Task: estimate the r2SCAN ΔSCF result for an O atom (neighbours In at 2.12 Å (which has 6 O), In at 2.19 Å (5 O), In at 2.27 Å (6 O)) in amorphous In-Zn oxide (In:Zn = 5:1) (defect-free, quenched sample 4) (remark: not checked against measurements; a learned potential made the glass).
Answer: core-level O 1s binding-energy shift (relative to its element's mean in the defect-free film) -0.78 eV

Q: What does HSE06 ΔSCF on r2SCAN+rVV10 geometries give for an O atom (bonded to C) of intact adsorbed CO2 on aminated monoclinic HfO2(001), with 3.8 bridging NH2 and 3.8 bridging OH per nm² (coverage 0.95 per nm²) (remark: not checked against measurements; the surface is metastable, as it has a lower form; at best metastable, as a reacted form is lower)?
A: The core-level O 1s binding-energy shift (relative to O bonded to C in gaseous CO2) is -5.77 eV.

Task: estimate the r2SCAN ΔSCF on r2SCAN+rVV10 geometries result for an O atom (bonded to C; O-C 1.15 Å; one of 2 alike) of intact adsorbed dicobalt hexacarbonyl tert-butylacetylene on bare RuAl(110) surface (adsorbed at a surface density of 1.00 × 10¹⁴ per cm²) (remark: not checked against measurements; partly dissociated, with a bond stretched by over 18%; at best metastable, as a reacted form is lower; a charge-transfer final state, so the main line may lie higher).
Answer: core-level O 1s binding-energy shift (relative to O bonded to C in gaseous CCTBA, after adding the adsorbate-free surface's work function) -2.58 eV and final-state (screening) part of the O 1s shift (relative to O bonded to C in gaseous CCTBA, after adding the adsorbate-free surface's work function) -2.01 eV

Task: estimate the HSE06 ΔSCF on r2SCAN geometries result for the V_O-La_Al complex in sapphire (aluminum oxide) (charge +2, atom: O with 5 Al at 1.90 to 2.21 Å, 2.0 Å from the defect) (remark: such values missed their lab check).
Answer: core-level O 1s binding-energy shift (relative to the perfect crystal) 1.22 eV

Task: estimate the HSE06 ΔSCF on r2SCAN geometries result for an O atom (neighbours Ga at 1.89 Å (which has 4 O), Zn at 1.93 Å (3 O), Ga at 1.96 Å (5 O); 2.99 Å from the defect) at an O vacancy (charge 0; the missing O was bonded to 2 Ga and 1 Zn; nearest metals Ga at 1.5 Å, Ga at 1.6 Å, Zn at 1.9 Å, Ga at 3.5 Å and Zn at 3.5 Å) in amorphous 1:3:2 indium-gallium-zinc oxide (remark: not checked against measurements; a learned potential made the glass).
Answer: core-level O 1s binding-energy shift (relative to its element's mean in the defect-free film) -0.16 eV

Q: What does HSE06 ΔSCF on r2SCAN geometries give for an O atom (neighbours Ga at 1.83 Å (which has 4 O), In at 2.05 Å (5 O), In at 2.14 Å (5 O); 2.46 Å from the defect) at an O vacancy holding one H (charge +1; as H on metal; the missing O was bonded to 2 In and 1 Ga; nearest metals Ga at 1.7 Å, In at 2.4 Å, In at 2.6 Å, In at 3.3 Å and In at 3.6 Å) in amorphous 4:1:1 indium-gallium-zinc oxide (remark: not checked against measurements; a learned potential made the glass; without the cell's charged background, about 0.2 eV higher per unit of positive charge)?
A: The core-level O 1s binding-energy shift (relative to its element's mean in the defect-free film) is 0.61 eV.

Q: What does PBEsol ΔSCF on r2SCAN geometries give for the Ir_Zr defect in monoclinic zirconium dioxide (space group P2₁/c) (charge -3, atom: O with 1 Ir at 2.07 Å and 3 Zr at 2.11 to 2.25 Å, 2.1 Å from the defect) (remark: such values missed their lab check)?
A: The core-level O 1s binding-energy shift (relative to the same site in the perfect crystal) is -0.43 eV and the core-level O 1s binding-energy shift (relative to the mean over O's sites in the perfect crystal) is -0.21 eV.

Task: estimate the HSE06 ΔSCF on r2SCAN geometries result for an O atom (neighbours Zn at 1.99 Å (which has 4 O), Zn at 2.04 Å (4 O), Zn at 2.06 Å (4 O), In at 2.21 Å (5 O); 3.72 Å from the defect) at interstitial H (charge -1; as H on metal; nearest metals Zn at 1.7 Å, Zn at 1.7 Å, Zn at 2.5 Å, Zn at 2.7 Å and In at 3.0 Å) in amorphous 2:1:3 indium-gallium-zinc oxide (remark: not checked against measurements; a learned potential made the glass; usually not the lowest form at this charge; includes a lasting rearrangement of the glass; without the cell's charged background, about 0.2 eV higher per unit of positive charge).
Answer: core-level O 1s binding-energy shift (relative to its element's mean in the defect-free film) 0.38 eV

Q: What does PBEsol ΔSCF on HSE06 geometries give for an O atom (bonded to 2 Zr at 2.11 to 2.24 Å and 2 Hf at 2.15 to 2.17 Å; 2.5 Å from the defect's centre; 5.2 Å into the orthorhombic Hf0.5Zr0.5O2 from the interface) at an O vacancy (charge -2; 4.5 Å into the orthorhombic Hf0.5Zr0.5O2 from the interface) in a stack of layer of (100)-oriented o-Hf₀.₅Zr₀.₅O₂ with an amorphous SiO₂ underlayer (remark: atoms' shifts narrowly missed their lab check; one small model of the interface; the alloy is an ordered stand-in)?
A: The core-level O 1s binding-energy shift (relative to the same atom without the defect) is -0.16 eV, the initial-state part of the O 1s shift (relative to the same atom without the defect) is -0.08 eV and the final-state (screening) part of the O 1s shift (relative to the same atom without the defect) is -0.08 eV.

Q: What does HSE06 ΔSCF on HSE06+D3(BJ) geometries give for an O atom (bonded to 1 H at 0.96 Å and 2 Hf at 2.10 to 2.16 Å; bonded to the added H; 1.1 Å into the amorphous HfO2 from the interface) at Cl on S's site with added H (charge 0; spin moment 2 μB; 0.5 Å into the monolayer MoS2 from the interface) in a stack of non-crystalline HfO₂ on top of a single MoS₂ monolayer (remark: atoms' shifts narrowly missed their lab check; one small model of the interface; the mean of any spin-split line)?
A: The core-level O 1s binding-energy shift (relative to the mean line inside the amorphous HfO2 without the defect) is 1.66 eV.

Task: estimate the HSE06 ΔSCF on r2SCAN geometries result for the Hᵢ-Hf_Y complex in cubic yttria (space group Ia3̄) (charge 0, on the Y site with 6 O at 2.28 Å, atom: O with 1 Hf at 2.14 Å and 3 Y at 2.28 to 2.37 Å, 2.1 Å from the defect) (remark: such values missed their lab check).
Answer: core-level O 1s binding-energy shift (relative to the perfect crystal) 0.38 eV

Task: estimate the LAK ΔSCF on r2SCAN geometries result for an O atom (of a hydroxyl; neighbours Ga at 1.87 Å (which has 4 O), Ga at 2.22 Å (5 O); H at 0.969 Å; 0.97 Å from the defect) at interstitial H (charge +1; as a hydroxyl; nearest metals Ga at 2.4 Å, Ga at 2.7 Å, Ga at 3.1 Å, Ga at 3.3 Å and Ga at 3.3 Å) in amorphous Ga₂O₃ (remark: a learned potential made the glass; without the cell's charged background, about 0.2 eV higher per unit of positive charge).
Answer: core-level O 1s binding-energy shift (relative to its element's mean in the defect-free film) 1.61 eV

Q: What does PBEsol ΔSCF on HSE06 geometries give for an O atom (bonded to 2 Si at 1.62 to 1.66 Å with an angle of 130°; 3.3 Å from the defect's centre; 0.8 Å into the amorphous SiO2 from the interface) at a Si dangling bond (backed by three Si) (charge 0; spin moment 1 μB; 0.9 Å into the Si from the interface) in a stack of SiO₂/Si(001) under 1.5% biaxial compressive strain (remark: atoms' shifts narrowly missed their lab check; one small model of the interface; the mean of any spin-split line)?
A: The core-level O 1s binding-energy shift (relative to the same atom without the defect) is -0.02 eV.

Task: estimate the PBEsol ΔSCF on HSE06 geometries result for an O atom (bonded to 3 Al at 1.78 to 1.94 Å; 2.2 Å from the defect's centre; 5.3 Å into the amorphous Al2O3 from the other interface) at an O vacancy (charge +2; 5.2 Å into the amorphous Al2O3 from the interface) in a stack of all-amorphous Al₂O₃-on-In₃GaZn₂O₈ stack (remark: atoms' shifts narrowly missed their lab check; one small model of the interface; includes a wider rearrangement of the stack).
Answer: core-level O 1s binding-energy shift (relative to the mean line inside the amorphous Al2O3 without the defect) 1.05 eV, initial-state part of the O 1s shift (relative to the mean line inside the amorphous Al2O3 without the defect) 1.09 eV and final-state (screening) part of the O 1s shift (relative to the mean line inside the amorphous Al2O3 without the defect) -0.04 eV

Q: What does PBEsol ΔSCF on HSE06 geometries give for an O atom (bonded to 3 Ga at 1.96 to 2.03 Å; 0.1 Å from the defect's centre; 1.3 Å into the GaN from the interface at the Ga face (0001) of GaN) at an N vacancy (charge +1; 1.3 Å into the GaN from the interface at the Ga face (0001) of GaN) in a stack of GaN capped with SiO₂ on its polar surfaces (remark: atoms' shifts narrowly missed their lab check; one small model of the interface; atoms move off their sites)?
A: The core-level O 1s binding-energy shift (relative to the same atom without the defect) is 1.66 eV, the initial-state part of the O 1s shift (relative to the same atom without the defect) is 2.87 eV and the final-state (screening) part of the O 1s shift (relative to the same atom without the defect) is -1.21 eV.

Q: What does HSE06 ΔSCF on r2SCAN+rVV10 geometries give for a surface O atom (bonded to 2 La, and to Ta of the adsorbate; 0.1 Å above the adsorbate-free surface's top heavy atom) beside the adsorbed product of the step O-H* + Ta(NMe2)5 → O-Ta(NMe2)4* + HNMe2 on hydroxylated (0001) surface of hexagonal La₂O₃ with 10.0 OH groups per nm² (adsorbed at a surface density of 0.83 × 10¹⁴ per cm²) (remark: its lab check passed, but had no case like this; one of several forms of this termination; the surface is metastable, as it has a lower form; the substrate's O line converged slowly; the product may have lower forms; a little less sure, as it converged slowly)?
A: The core-level O 1s binding-energy shift (relative to the substrate's own line) is 0.80 eV.

Task: estimate the r2SCAN ΔSCF on r2SCAN+rVV10 geometries result for an O atom (bonded to C and Si, and to Ti of the surface; one of 2 alike) of intact adsorbed Si(nPr)(OMe)3 on hydroxylated anatase TiO₂(001) slab with 4.7 terminally bound OH per nm² of surface (adsorbed at a surface density of 0.78 × 10¹⁴ per cm²) (remark: not checked against measurements; the real surface's full reconstruction is left out).
Answer: core-level O 1s binding-energy shift (relative to O bonded to C and Si in gaseous Si(nPr)(OMe)3) -0.18 eV, initial-state part of the O 1s shift (relative to O bonded to C and Si in gaseous Si(nPr)(OMe)3) 1.67 eV and final-state (screening) part of the O 1s shift (relative to O bonded to C and Si in gaseous Si(nPr)(OMe)3) -1.85 eV

Q: What does PBEsol ΔSCF on HSE06 geometries give for an O atom (bonded to 1 H at 0.96 Å and 1 Si at 1.64 Å with an angle of 114°; bonded to the added H; 1.7 Å into the amorphous SiO2 from the interface) at interstitial H (charge 0; spin moment 1 μB; 1.8 Å into the amorphous SiO2 from the interface) in a stack of SiO2 on 4H-SiC(1-100) (remark: atoms' shifts narrowly missed their lab check; one small model of the interface; the mean of any spin-split line; its carriers may lie in a trap of the stack's own; the H stays a proton, with its electrons on the stack's own atoms)?
A: The core-level O 1s binding-energy shift (relative to the same atom without the defect) is 0.05 eV.

Q: What does LAK ΔSCF on r2SCAN geometries give for an O atom (bonded to 4 Hf at 2.15 to 2.74 Å; 2.0 Å from the defect's centre; 3.9 Å into the monoclinic HfO2(010) from the electrode's outer plane) at an O vacancy (4.4 Å into the monoclinic HfO2(010) from the electrode's outer plane) in a stack of monoclinic HfO₂(010) sandwiched between W(110) electrodes (remark: atoms' shifts narrowly missed their lab check; one small model of the interface; a lower structure may be missing; the shift's zero is unsure by a few tenths of an eV)?
A: The core-level O 1s binding-energy shift (relative to the mean line 3 to 5.5 Å from the metal in the monoclinic HfO2(010) without the defect) is 0.46 eV.

Q: What does r2SCAN ΔSCF give for an O atom (neighbours In at 2.00 Å (which has 5 O), In at 2.09 Å (5 O), In at 2.12 Å (6 O)) in amorphous 10:1:1 indium-gallium-zinc oxide (quenched sample no. 7, free of defects) (remark: not checked against measurements; a learned potential made the glass)?
A: The core-level O 1s binding-energy shift (relative to its element's mean in the defect-free film) is -0.23 eV.

Q: What does r2SCAN ΔSCF on HSE06 geometries give for an O atom (bonded to 3 Hf at 2.04 to 2.36 Å; 4.7 Å from the defect's centre; 3.3 Å into the amorphous HfO2 from the other interface) at an O vacancy (charge 0; 4.1 Å into the amorphous HfO2 from the interface) in a stack of all-amorphous HfO₂-on-Al₂O₃ stack (remark: atoms' shifts narrowly missed their lab check; one small model of the interface)?
A: The core-level O 1s binding-energy shift (relative to the mean line inside the amorphous HfO2 without the defect) is -0.38 eV.

Task: estimate the r2SCAN ΔSCF on HSE06 geometries result for an O atom (bonded to 1 Si at 1.64 Å and 2 Hf at 2.26 to 2.39 Å; 3.0 Å from the defect's centre; 1.4 Å into the amorphous HfO2 from the interface) at an O vacancy with added F (charge +1; 0.5 Å into the amorphous HfO2 from the interface) in a stack of HfO2 on Si(001) (remark: atoms' shifts narrowly missed their lab check; one small model of the interface).
Answer: core-level O 1s binding-energy shift (relative to the same atom without the defect) 0.33 eV

Q: What does LAK ΔSCF on r2SCAN geometries give for an O atom (neighbours Ga at 1.86 Å (which has 4 O), Zn at 1.93 Å (4 O), Zn at 2.10 Å (4 O), Ga at 2.14 Å (3 O); 2.77 Å from the defect) at an O vacancy holding one H (charge -1; as H on metal; the missing O was bonded to 3 Ga; nearest metals Ga at 1.5 Å, Ga at 1.9 Å, Ga at 2.0 Å, Zn at 2.5 Å and Zn at 3.4 Å) in amorphous gallium zinc oxide with an atomic Ga:Zn ratio of 1:2 (remark: not checked against measurements; a learned potential made the glass; it may ionize in a larger cell; metals trap two of the electrons, and in HSE06 such forms are almost never as stable as charge +1; without the cell's charged background, about 0.2 eV higher per unit of positive charge)?
A: The core-level O 1s binding-energy shift (relative to its element's mean in the defect-free film) is -0.42 eV.

Q: What does HSE06 ΔSCF on r2SCAN geometries give for an O atom (neighbours Ga at 1.91 Å (which has 4 O), Ga at 1.93 Å (4 O), Ga at 2.00 Å (4 O); 2.1 Å from the defect) at an O vacancy (charge +2; the missing O was bonded to 3 Ga; nearest metals Ga at 1.9 Å, Ga at 2.8 Å, Ga at 2.9 Å, Ga at 3.1 Å and Ga at 3.6 Å) in amorphous gallium zinc oxide with an atomic Ga:Zn ratio of 5:1 (remark: not checked against measurements; a learned potential made the glass; includes a lasting rearrangement of the glass; without the cell's charged background, about 0.2 eV higher per unit of positive charge)?
A: The core-level O 1s binding-energy shift (relative to its element's mean in the defect-free film) is 0.98 eV.

Task: estimate the PBEsol ΔSCF on r2SCAN geometries result for the Ti_Mg-N_O complex in MgO (magnesium oxide) (space group Fm3̄m) (charge +1, atom: O with 1 Ti at 2.04 Å and 5 Mg at 2.12 to 2.20 Å, 2.0 Å from the defect) (remark: such values missed their lab check).
Answer: core-level O 1s binding-energy shift (relative to the perfect crystal) 0.74 eV

Task: estimate the LAK ΔSCF on r2SCAN geometries result for an O atom (neighbours Ga at 1.80 Å (which has 4 O), Zn at 1.98 Å (4 O), In at 2.09 Å (5 O); 2.94 Å from the defect) at interstitial H (charge -1; as H on metal; nearest metals In at 2.0 Å, In at 2.0 Å, Ga at 2.6 Å, Zn at 3.2 Å and In at 3.3 Å) in amorphous 2:3:1 indium-gallium-zinc oxide (remark: not checked against measurements; a learned potential made the glass; usually not the lowest form at this charge; without the cell's charged background, about 0.2 eV higher per unit of positive charge).
Answer: core-level O 1s binding-energy shift (relative to its element's mean in the defect-free film) -0.30 eV

Q: What does r2SCAN ΔSCF give for an O atom (bonded to 1 Si at 1.64 Å and 2 W at 2.07 to 2.20 Å; 2.5 Å from the defect's centre; 1.6 Å into the amorphous SiO2 from the electrode's outer plane) at a W vacancy (in the electrode's outer plane) in a stack of amorphous SiO₂ film with W(110) top and bottom electrodes and 1.8 × 10¹⁴ cm⁻² of extra oxygen (remark: atoms' shifts narrowly missed their lab check; one small model of the interface; the stack has a lower, rebuilt form)?
A: The core-level O 1s binding-energy shift (relative to the same atom without the defect) is -0.42 eV.

Q: What does PBEsol ΔSCF on HSE06 geometries give for an O atom (bonded to 1 Si at 1.60 Å and 1 Hf at 2.06 Å with an angle of 103°; 2.6 Å from the defect's centre; 0.9 Å into the amorphous SiO2 from the interface) at interstitial H (charge -1; 1.1 Å into the orthorhombic HfO2 from the interface) in a stack of orthorhombic HfO2(100) on amorphous SiO2 (remark: atoms' shifts narrowly missed their lab check; one small model of the interface; includes this model's interface dipole)?
A: The core-level O 1s binding-energy shift (relative to the mean line inside the orthorhombic HfO2 without the defect) is -0.64 eV, the initial-state part of the O 1s shift (relative to the mean line inside the orthorhombic HfO2 without the defect) is -1.25 eV and the final-state (screening) part of the O 1s shift (relative to the mean line inside the orthorhombic HfO2 without the defect) is 0.61 eV.

Q: What does HSE06 ΔSCF on HSE06+D3(BJ) geometries give for an O atom (bonded to 2 Hf at 1.95 to 1.99 Å with an angle of 108°; 4.0 Å from the defect's centre; 0.8 Å into the amorphous HfO2 from the interface) at a Se vacancy with added 2 H (charge -1; spin moment 1 μB; 2.0 Å into the monolayer WSe2 from the interface) in a stack of non-crystalline HfO₂ on top of a single WSe₂ monolayer (remark: atoms' shifts narrowly missed their lab check; one small model of the interface; the mean of any spin-split line)?
A: The core-level O 1s binding-energy shift (relative to the mean line inside the amorphous HfO2 without the defect) is -0.69 eV.

Q: What does HSE06 ΔSCF give for an O atom (bonded to 2 Si at 1.60 to 1.72 Å with an angle of 149°; 2.4 Å from the defect's centre; 0.2 Å into the Si from the interface) at interstitial H (charge -1; 0.1 Å into the amorphous Si4O5N2 from the interface) in a stack of Si(001)–Si₄O₅N₂ interface (remark: atoms' shifts narrowly missed their lab check; one small model of the interface; includes this model's interface dipole)?
A: The core-level O 1s binding-energy shift (relative to the mean line inside the amorphous Si4O5N2 without the defect) is -1.58 eV.

Q: What does r2SCAN ΔSCF give for an O atom (of a hydroxyl; neighbours Zn at 2.01 Å (which has 4 O), Zn at 2.03 Å (3 O), Zn at 2.06 Å (4 O); H at 0.980 Å; 0.98 Å from the defect) at interstitial H (charge -1; as a hydroxyl; nearest metals Zn at 2.4 Å, Zn at 2.5 Å, Zn at 2.5 Å, Zn at 2.6 Å and Ga at 2.8 Å) in amorphous gallium zinc oxide with an atomic Ga:Zn ratio of 1:5 (remark: a learned potential made the glass; metals trap two of the electrons, and in HSE06 such forms are almost never as stable as charge +1; includes a lasting rearrangement of the glass; without the cell's charged background, about 0.2 eV higher per unit of positive charge)?
A: The core-level O 1s binding-energy shift (relative to its element's mean in the defect-free film) is 1.41 eV.

Q: What does r2SCAN ΔSCF give for the O atom (of those within 4 Å) whose 1s level changes most at an O vacancy holding one H (charge +1) in amorphous In-Ga-Zn oxide (In:Ga:Zn = 5:1:6) (remark: not checked against measurements; a learned potential made the glass; without the cell's charged background, about 0.2 eV higher per unit of positive charge; some sites include a lasting rearrangement of the glass)?
A: The core-level O 1s binding-energy shift (relative to its element's mean in the defect-free film, mean over 21 sites) is 0.15 eV, the core-level O 1s binding-energy shift (relative to its element's mean in the defect-free film, lowest of 21 sites) is -0.67 eV, the core-level O 1s binding-energy shift (relative to its element's mean in the defect-free film, highest of 21 sites) is 0.78 eV, the core-level O 1s binding-energy shift (relative to its element's mean in the defect-free film, mean over the 3 sites where it's bonded to 2 In and 1 Ga) is 0.26 eV, the core-level O 1s binding-energy shift (relative to its element's mean in the defect-free film, mean over the 3 sites where it's bonded to 2 In and 1 Zn) is 0.07 eV and the core-level O 1s binding-energy shift (relative to its element's mean in the defect-free film, mean over the 7 sites where it's bonded to 1 In and 3 Zn) is 0.12 eV.